Crystal, Space group, System, Functional, Remark, Calculated min. direct gap [eV], experimental value
fluorite-type Cl2Sr, -, -, GW (G₀W₀@PBE), -, 7.832, band gap = 7.5 eV
C5GeSi6, P31m, (0001) plane strained biaxially by +2%, AM05, -, 1.724, -
GaInO3, I4/mcm, under 12 GPa, PBE0@PBE, "doubtful: the pseudopotential, basis or grid may have caused an error", 2.572, "GaInO3 (β-Ga2O3 type, C2/m) at ambient pressure: band gap = 3.3 eV (approximate)"
CdZnS2, P-4m2, "+2.25% biaxial strain in the (001) plane, other dimensions held", DFT-LDA, -, 1.134, -
Mo2S2SeTe, P3m1, (0001) plane strained biaxially by +1.5%, HSE06@PBE, -, 1.674, -
GaSSeTl, P3m1, -, PBEsol0, "doubtful: the step to a band edge, which was taken from another method's bands, may not hold here", 1.341, -
CaIPSr, Pmm2, under 3 GPa, HSE06 hybrid DFT, -, 1.933, -
Janus SSeSn, P3m1, (0001) plane strained biaxially by +0.5%, DFT-LDA, -, 0.837, -